monoclinic AgO₈S₂Zn [C2/m]
functional: r2SCAN
largest sphere-integrated spin magnetic moment: 0.45 μ_B

VNi6Al3 [P21/m]
functional: r2SCAN
largest sphere-integrated spin magnetic moment: 0.93 μ_B

orthorhombic F₅Mn₃O [Cmmm]
functional: r2SCAN+U
largest sphere-integrated spin magnetic moment: 4.25 μ_B

monoclinic CaCe₂K₃S₆ [C2/m]
functional: r2SCAN+rVV10
largest sphere-integrated spin magnetic moment: 0.56 μ_B

orthorhombic Na₂NpO₇Te [Ama2]
functional: r2SCAN
largest sphere-integrated spin magnetic moment: 0.85 μ_B
splitting between spin-up and spin-down bands averaged over the top 1 eV of filled states: 0.029 eV
splitting between spin-up and spin-down bands averaged over the bottom 1 eV of empty states: 0.010 eV

monoclinic F₁₁Hf₂LiV [C2/m]
functional: r2SCAN+U
largest sphere-integrated spin magnetic moment: 2.26 μ_B

orthorhombic BaF₇Mg₂ [Cmmm]
functional: r2SCAN
largest sphere-integrated spin magnetic moment: 0.59 μ_B

monoclinic CsPuRhS₃ [P2₁/m]
functional: r2SCAN+rVV10
largest sphere-integrated spin magnetic moment: 4.38 μ_B